Simulation summary

Al1 Cs3 O3 in C2/m, monoclinic, F on the O site by the study of a defect in HSE06 (on r2SCAN's structures) → dopant donor level below the conduction-band bottom, by HSE06 0.24 eV, defect's acceptor level by HSE06, above the valence-band top 3.95 eV, defect's deepest level by HSE06, from the nearer band edge 0.24 eV
K2WO4 (potassium orthotungstate) in C2/m, monoclinic, Ba on the K site by the study of a defect in HSE06 (on r2SCAN's structures) → dopant donor level below the conduction-band bottom, by HSE06 0.77 eV, defect's acceptor level by HSE06, above the valence-band top 5.97 eV, defect's deepest level by HSE06, from the nearer band edge 0.77 eV
Sc2Mo3O12 (scandium(III) molybdate) in R-3c, rhombohedral, Tc on the Mo site by the study of a defect in HSE06 (with r2SCAN's lattice and size correction) → dopant donor level below the conduction-band bottom, by HSE06 1.99 eV, defect's acceptor level by HSE06, above the valence-band top 4.12 eV, defect's deepest level by HSE06, from the nearer band edge 1.99 eV
Y2Mo3O12 (yttrium molybdate) in R-3c, rhombohedral, Tc on the Mo site by the study of a defect in HSE06 (with r2SCAN's lattice and size correction) → dopant donor level below the conduction-band bottom, by HSE06 2.34 eV, defect's acceptor level by HSE06, above the valence-band top 4.44 eV, defect's deepest level by HSE06, from the nearer band edge 2.34 eV
LiZn2F5 in Cmcm, In on Zn's site by the study of a defect in HSE06 (with r2SCAN's lattice and size correction) → dopant donor level below the conduction-band bottom, by HSE06 1.35 eV, defect's acceptor level by HSE06, above the valence-band top 5.22 eV, defect's deepest level by HSE06, from the nearer band edge 1.35 eV
layered alpha-lithium aluminium oxide, F on the O site by the study of a defect in HSE06 (on r2SCAN's structures) → dopant donor level below the conduction-band bottom, by HSE06 1.64 eV, defect's acceptor level by HSE06, above the valence-band top 6.77 eV, defect's deepest level by HSE06, from the nearer band edge 1.64 eV
Na2WO4 in Fd-3m, F on O's site by the study of a defect in HSE06 (with r2SCAN's lattice and size correction) → dopant donor level below the conduction-band bottom, by HSE06 2.54 eV, defect's acceptor level by HSE06, above the valence-band top 4.78 eV, defect's deepest level by HSE06, from the nearer band edge 2.54 eV
Be2 Bi2 O7 Si1 in P-421m, tetragonal, Al on the Be site by a hydrogen-like model (on r2SCAN+rVV10's band mass) (remark: a hydrogen-like estimate) → dopant donor level below the conduction-band bottom, by HSE06 0.00 eV, defect's deepest level by HSE06, from the nearer band edge 0.00 eV
SeO2 (selenious anhydride) in I4/m, tetragonal, F on the O site by the study of a defect in HSE06 (with r2SCAN+rVV10's lattice and size correction) → dopant donor level below the conduction-band bottom, by HSE06 2.59 eV, defect's acceptor level by HSE06, above the valence-band top 2.91 eV, defect's deepest level by HSE06, from the nearer band edge 2.59 eV
arsenolite (arsenious oxide), F on the O site by the study of a defect in HSE06 (with r2SCAN+rVV10's lattice and size correction) → dopant donor level below the conduction-band bottom, by HSE06 2.31 eV, defect's acceptor level by HSE06, above the valence-band top 3.12 eV, defect's deepest level by HSE06, from the nearer band edge 2.31 eV
Li2SnO3 (lithium metastannate) in C2/c, monoclinic, F on the O site by the study of a defect in HSE06 (with r2SCAN's lattice and size correction) → dopant donor level below the conduction-band bottom, by HSE06 0.17 eV, defect's acceptor level by HSE06, above the valence-band top 4.43 eV, defect's deepest level by HSE06, from the nearer band edge 0.17 eV
K2W2O7 (dipotassium ditungstate) in P21/c, monoclinic, F on the O site by the study of a defect in HSE06 (on r2SCAN's structures) → dopant donor level below the conduction-band bottom, by HSE06 0.50 eV, defect's deepest level by HSE06, from the nearer band edge 0.50 eV
Li2O in Fm-3m, Mg on Li's site by the study of a defect in HSE06 (on r2SCAN's structures) → dopant donor level below the conduction-band bottom, by HSE06 0.49 eV, defect's deepest level by HSE06, from the nearer band edge 0.49 eV
Li4ZrO4 (lithium orthozirconate) in Cmcm, orthorhombic, Mg on the Li site by the study of a defect in HSE06 (with r2SCAN's lattice and size correction) → dopant donor level below the conduction-band bottom, by HSE06 0.61 eV, defect's acceptor level by HSE06, above the valence-band top 5.89 eV, defect's deepest level by HSE06, from the nearer band edge 0.61 eV
Cl1 Lu1 O4 W1 in P4/nmm, tetragonal, F on the O site by the study of a defect in HSE06 (on r2SCAN's structures) → dopant donor level below the conduction-band bottom, by HSE06 1.42 eV, defect's acceptor level by HSE06, above the valence-band top 5.24 eV, defect's deepest level by HSE06, from the nearer band edge 1.42 eV
HP-clinoenstatite magnesium metasilicate, F on the O site by the study of a defect in HSE06 (with r2SCAN's lattice and size correction) → dopant donor level below the conduction-band bottom, by HSE06 1.26 eV, defect's acceptor level by HSE06, above the valence-band top 5.39 eV, defect's deepest level by HSE06, from the nearer band edge 1.26 eV
O19 Sc1 V7 in R-3, rhombohedral, Mo on the vanadium site by the study of a defect in HSE06 (on r2SCAN+rVV10's structures) → dopant donor level below the conduction-band bottom, by HSE06 1.29 eV, defect's deepest level by HSE06, from the nearer band edge 1.29 eV
Cs1 F1 O3 W1 in P-1, triclinic, Ba on the Cs site by the study of a defect in HSE06 (on r2SCAN's structures) → dopant donor level below the conduction-band bottom, by HSE06 1.17 eV, defect's acceptor level by HSE06, above the valence-band top 4.53 eV, defect's deepest level by HSE06, from the nearer band edge 1.17 eV
α-cesium orthomolybdate, Tc on the Mo site by the study of a defect in HSE06 (with r2SCAN+rVV10's lattice and size correction) → dopant donor level below the conduction-band bottom, by HSE06 2.95 eV, defect's acceptor level by HSE06, above the valence-band top 5.40 eV, defect's deepest level by HSE06, from the nearer band edge 2.95 eV
Be2 Ge1 N4 Si1 in Pc, monoclinic, Al on the Be site by the study of a defect in HSE06 (with r2SCAN's lattice and size correction) → dopant donor level below the conduction-band bottom, by HSE06 1.21 eV, defect's acceptor level by HSE06, above the valence-band top 4.88 eV, defect's deepest level by HSE06, from the nearer band edge 1.21 eV
Be1 N4 Si2 Zn1 in Pc, monoclinic, Ga on the Zn site by the study of a defect in HSE06 (with r2SCAN+rVV10's lattice and size correction) → dopant donor level below the conduction-band bottom, by HSE06 0.95 eV, defect's acceptor level by HSE06, above the valence-band top 5.12 eV, defect's deepest level by HSE06, from the nearer band edge 0.95 eV
O8 Tl1 W2 Y1 in C2/c, monoclinic, F on the O site by the study of a defect in HSE06 (with r2SCAN+rVV10's lattice and size correction) → dopant donor level below the conduction-band bottom, by HSE06 1.19 eV, defect's acceptor level by HSE06, above the valence-band top 3.71 eV, defect's deepest level by HSE06, from the nearer band edge 1.19 eV
beta-sodium aluminum dioxide, F on the O site by a hydrogen-like model (on r2SCAN's band mass) (remark: a hydrogen-like estimate) → dopant donor level below the conduction-band bottom, by HSE06 0.20 eV, defect's deepest level by HSE06, from the nearer band edge 0.20 eV
InVO4 in Cmcm, F on O's site by the study of a defect in HSE06 (on r2SCAN+rVV10's structures) → dopant donor level below the conduction-band bottom, by HSE06 1.90 eV, defect's acceptor level by HSE06, above the valence-band top 4.62 eV, defect's deepest level by HSE06, from the nearer band edge 1.90 eV
Lu2 O13 Zr5 in I-4m2, tetragonal, F on the O site by the study of a defect in HSE06 (with r2SCAN+rVV10's lattice and size correction) → dopant donor level below the conduction-band bottom, by HSE06 0.28 eV, defect's deepest level by HSE06, from the nearer band edge 0.28 eV
Ag1 C2 Ga1 O6 in R-3, rhombohedral, Cd on the Ag site by the study of a defect in HSE06 (on r2SCAN+rVV10's structures) → dopant donor level below the conduction-band bottom, by HSE06 0.68 eV, defect's acceptor level by HSE06, above the valence-band top 4.42 eV, defect's deepest level by HSE06, from the nearer band edge 0.68 eV